Computed values

At the r²SCAN level, NaLi2AsO4 (#31) (at 600 K) shows a wavenumber below which modes carry 50% of the heat in a polycrystal with 100 nm grains of 77 cm-1 and a wavenumber below which modes carry 90% of the heat in a polycrystal with 100 nm grains of 279 cm-1.